{"compound": "a-SiO2 with an OH site density of 4.1 sites/nm²", "system": "reaction O-H* + MoCl5 → O-MoCl4* + HCl at a full inhibitor layer of CF3COOH (bound by CF3COOH + OH* → C2O2F3* + H2O; 3.4 per nm²), A = 1.45 nm², P = 10 Pa", "method": "transition-state theory on HSE06-D3(BJ)//r²SCAN+rVV10", "remark": "not checked against measurements; a higher saddle may lie on the way; one patch of a glass that a learned potential made; the slab has a lower form; with estimated vibrations", "log₁₀ of the net reaction rate per surface site (s⁻¹) at 250 °C, side reactions ignored": -20.7, "log₁₀ of the net reaction rate per surface site (s⁻¹) at 400 °C, side reactions ignored": -16.2, "log₁₀ of the net reaction rate per surface site (s⁻¹) at 550 °C, side reactions ignored": -13.3}
{"compound": "amorphous Si3N4, surface groups: 4.3 NH2/nm² + 4.3 NH/nm²", "system": "reaction N-H* + Si(nPr)Cl3 → N-Si(nPr)Cl2* + HCl (Si(nPr)Cl3 = trichloro(propyl)silane), A = 1.16 nm², P = 10 Pa", "method": "transition-state theory on HSE06-D3(BJ)//r²SCAN+rVV10", "remark": "r2SCAN+rVV10 missed its lab check on sticking probabilities; its edge-sharing tetrahedra may be unusually reactive; one patch of a glass that a learned potential made; the slab has a lower form", "log₁₀ of the net reaction rate per surface site (s⁻¹) at 150 °C, side reactions ignored": 0.0, "log₁₀ of the net reaction rate per surface site (s⁻¹) at 250 °C, side reactions ignored": -0.6, "log₁₀ of the net reaction rate per surface site (s⁻¹) at 350 °C, side reactions ignored": -0.9, "log₁₀ of the net reaction rate per surface site (s⁻¹) at 450 °C, side reactions ignored": -1.2}
{"compound": "bare W(110)", "system": "reaction MoO2Cl2 → MoO2Cl* + Cl* at a full inhibitor layer of acetic acid (bound by AcOH → C2H3O2* + ½ H2; 7.4 per nm²), less one molecule per cell,, 1.48 nm² cell, gas at 10 Pa", "method": "transition-state theory on optB88-vdW//r²SCAN+rVV10", "remark": "not checked against measurements; a product has no bond to the surface, and might desorb; an unconfirmed saddle; the inhibitors move aside, over an unknown barrier; the product can fall back, so it assumes a further step that takes 1 s; with estimated vibrations", "log₁₀ of the net reaction rate per surface site (s⁻¹) at 250 °C, side reactions ignored": -17.9, "log₁₀ of the net reaction rate per surface site (s⁻¹) at 400 °C, side reactions ignored": -17.1, "log₁₀ of the net reaction rate per surface site (s⁻¹) at 550 °C, side reactions ignored": -16.5}
{"compound": "clean ruthenium (0001) surface", "system": "reaction MoCl5 → MoCl4* + Cl* at a full inhibitor layer of trimethoxy(propyl)silane (bound by Si(nPr)(OMe)3 → SiC6H15O3* + ½ H2; 1.9 per nm²), less one molecule per cell,, A = 1.57 nm², P = 10 Pa", "method": "transition-state theory on optB88-vdW//r²SCAN+rVV10", "remark": "not checked against measurements; other bonds change too; the product can fall back, so it assumes a further step that takes 1 s; with estimated vibrations", "log₁₀ of the net reaction rate per surface site (s⁻¹) at 250 °C, side reactions ignored": 4.0, "log₁₀ of the net reaction rate per surface site (s⁻¹) at 400 °C, side reactions ignored": 3.6, "log₁₀ of the net reaction rate per surface site (s⁻¹) at 550 °C, side reactions ignored": 3.2}
{"compound": "monoclinic HfO2(-111) hydroxylated to 2.3 OH/nm² at terminal sites and 2.3 OH/nm² at bridging sites", "system": "reaction O-H* + MoO2Cl2 → O-MoO2Cl* + HCl, A = 1.31 nm², P = 10 Pa", "method": "transition-state theory on HSE06-D3(BJ)//r²SCAN+rVV10", "remark": "r2SCAN+rVV10 missed its lab check on sticking probabilities; a lower path may exist; with estimated vibrations", "log₁₀ of the net reaction rate per surface site (s⁻¹) at 150 °C, side reactions ignored": 4.3, "log₁₀ of the net reaction rate per surface site (s⁻¹) at 250 °C, side reactions ignored": 4.2, "log₁₀ of the net reaction rate per surface site (s⁻¹) at 350 °C, side reactions ignored": 4.2, "log₁₀ of the net reaction rate per surface site (s⁻¹) at 450 °C, side reactions ignored": 4.1}